Calculated properties

r2SCAN+rVV10 predicts that the reaction SbH3(g) → SbH2* + H* (dissociative adsorption; SbH2 goes to the Ge atom and H to the Sn atom) at neighbouring atoms of two dimers in one row (bare Ge and bare Sn) on bare germanium (001) wafer surface, 2×1 reconstructed (A = 2.56 nm² per surface cell) has a length of the new Sb-Ge bond in the product of 2.65 Å and a length of the new H-Sn bond in the product of 1.72 Å.